1. amorphous InGaZnO4 generated with a cooling rate of 3 K/ps, O atom (neighbours Zn at 1.91 Å (which has 4 O), In at 2.07 Å (5 O), In at 2.07 Å (6 O); 2.41 Å from the defect) at interstitial H (charge 0; as H on metal; nearest metals Zn at 1.7 Å, Zn at 1.7 Å, Ga at 2.8 Å, In at 3.1 Å and In at 3.2 Å): HSE06 on r2SCAN geometries (remark: a learned potential made the glass; the structure isn't a minimum in HSE06; this form is never the stable one in HSE06) s-like net spin within the atom's PAW radius 0.005 electrons, p-orbital spin population in the atom's PAW sphere 0.152 electrons